Simulation summary

| formula | space group | case | method | P-wave modulus (AMSET input) [GPa] |
|---|---|---|---|---|
| Sr4Bi2Te | I-42d | temperature: 600, bands: hse06, carriers: electrons, doping: 19 | strained cells' stresses (r2SCAN) | 58 |
| ordered AgIn0.5Al0.5Te2 | I-4 | - | strained cells' stresses (r2SCAN+rVV10) | 67 |
| Pb2WO5 | C2/m | temperature: 900, bands: hse06, carriers: electrons, doping: 19 | strained cells' stresses (r2SCAN+U) | 56 |
| SnSi | F-43m | temperature: 600, bands: hse06, carriers: electrons, doping: 19 | strained cells' stresses (r2SCAN) | 120 |
| Sr7Sn2Bi2 | R-3m | temperature: 900, bands: hse06, carriers: holes, doping: 19 | strained cells' stresses (r2SCAN) | 46 |
| Bi2In4S9 | P21/m | - | strained cells' stresses (r2SCAN+rVV10) | 67 |
| LaCo4Sn3Sb9 | P1 | - | strained cells' stresses (r2SCAN+rVV10) | 185 |
| KTiTaO5 | Pnma | temperature: 300, bands: hse06, carriers: holes, doping: 19 | strained cells' stresses (r2SCAN) | 134 |
| BaZrN2 | P4/nmm | temperature: 300, bands: hse06, carriers: electrons, doping: 19 | strained cells' stresses (r2SCAN) | 164 |
| ordered SrHf0.5Zr0.5N2 | R-3m | temperature: 300, bands: hse06, carriers: electrons, doping: 19 | strained cells' stresses (r2SCAN) | 325 |
| KNaGa2BiSb7 | Pmn21 | temperature: 600, bands: hse06, carriers: electrons, doping: 19 | strained cells' stresses (r2SCAN) | 44 |
| Cu4MgNb2Te8 | I-42m | - | strained cells' stresses (r2SCAN) | 37 |
| ordered Mg0.25Hg0.75As4 | P-1 | - | strained cells' stresses (r2SCAN) | 63 |
| BaCaSn | Pnma | temperature: 600, bands: hse06, carriers: electrons, doping: 19 | strained cells' stresses (r2SCAN) | 56 |
| ZnGaSbTe | Pmc21 | temperature: 600, bands: hse06, carriers: electrons, doping: 19 | strained cells' stresses (r2SCAN) | 85 |
| TlPb4LaSe6 | I41/amd | temperature: 600, bands: hse06, carriers: holes, doping: 19 | strained cells' stresses (r2SCAN+rVV10) | 78 |
| LiMgPdSn-type TiFeCoAl | - | temperature: 300, bands: hse06, carriers: holes, doping: 19 | strained cells' stresses (r2SCAN) | 406 |
| ordered Na0.5Li0.5Ag3NiPdO6 | R3 | temperature: 600, bands: hse06, carriers: electrons, doping: 19 | strained cells' stresses (r2SCAN+U) | 188 |
| CdTe3 | C2/c | temperature: 600, bands: hse06, carriers: holes, doping: 19 | strained cells' stresses (r2SCAN+rVV10) | 50 |
| Se8S | P1 | temperature: 600, bands: hse06, carriers: holes, doping: 19 | strained cells' stresses (r2SCAN) | 23 |
| Cu3HgZn2GaSiTe8 | P-4 | temperature: 600, bands: hse06, carriers: holes, doping: 19 | strained cells' stresses (r2SCAN) | 86 |
| Ge2Si2BrCl | P-3m1 | temperature: 300, bands: hse06, carriers: electrons, doping: 19 | strained cells' stresses (r2SCAN+rVV10) | 62 |
| RhAsSe | P213 | temperature: 600, bands: hse06, carriers: electrons, doping: 19 | strained cells' stresses (r2SCAN) | 266 |